Compound	Symmetry	System	Theory	Remark	Net moment [μB per atom]
Fe2PdPt (110) surface	P4/mmm	thickness t = 5.8 Å	PBE	-	1.74
S4VZr	-	freestanding sheet	PW91	-	0.17
CoFe (001) surface	Imma	thickness t = 7.9 Å	r2SCAN	-	2.32
CoCuNi (110) surface	I4mm	thickness t = 5.3 Å	PBE	-	0.80
Fe2Co5	C2/m	(100) surface, 12.2 Å film	PBEsol	-	1.95
FeRu2Sn (110) surface	Fm-3m	thickness t = 8.7 Å	r2SCAN	-	1.14
Ag2Ru (111) surface	Fm-3m	thickness t = 3.6 Å	PBE	-	0.67
tetrataenite (FeNi)	-	(110) surface, thickness t = 7.0 Å	PBE	-	1.73
Ni3Pt2 (001) surface	C2/m	thickness t = 8.3 Å	PBEsol	-	0.58
rutile MoO2	P42/mnm	-	revPBE	-	0.67
CoRh	P-6m2	-	PBEsol	-	1.15
RuFe2Ni	P4/mmm	(110) surface, 8.4 Å film	PBEsol	doubtful: the cells may differ in a second way, such as a distortion that only some of them made, so their differences needn't come from the stated change	1.21
FeCu5PtNi	Amm2	-	r2SCAN	-	0.49
ClOV	Pmmn	-	r2SCAN+D3(BJ)	-	0.67
B2CoFe (010) surface	Pmc21	thickness t = 7.9 Å	PBEsol	-	0.51
GeNiPtSi	-	(110)-cut slab, ~7 Å thick ({110} of the parent tetragonal lattice), outermost Ge replaced by V	PBEsol	-	0.17
K3Ni2O4Rb	Amm2	-	PBE+U	-	0.40
Br3Fe	R-3	-	HSE06	-	1.25
CoFe2O3 (001) surface	I4/mmm	thickness t = 6.3 Å	PBE	-	1.83
Al2CuMn (110) surface	P4/mmm	thickness t = 4.0 Å	LDA	-	0.83
Fe2CoNi	Cmcm	(001) surface, 8.1 Å film	r2SCAN	-	2.10
fluorite EuF2 (111) surface	-	thickness t = 13.3 Å	PBEsol	-	2.33
α-Fe (001) surface	-	thickness t = 7.2 Å	PBEsol	-	2.63
Ru	-	(10-10) film, about 12 Å thick, with Fe for the outermost Ru	AM05	-	0.49
NiPt (10-10) surface	R-3m	thickness t = 3.9 Å	PBEsol	-	0.51
L11 CuNi	R-3m	-	optB86b-vdW	-	0.06
MnFeAlGaF10	Cm	-	HSE06	-	0.64
BCr (001) surface	Cmcm	thickness t = 7.2 Å	PBEsol	-	0.28
Fe6LiSi4	R-3m	-	PBEsol	-	0.81
B4Mn2W	Immm	-	PBE	-	0.49
CoAg	P-6m2	(11-20) surface, 4.1 Å film	LDA	-	0.93
vacancy-ordered double perovskite Cl6Cs2Mo (111) surface	-	thickness t = 12.2 Å	PBE	-	0.22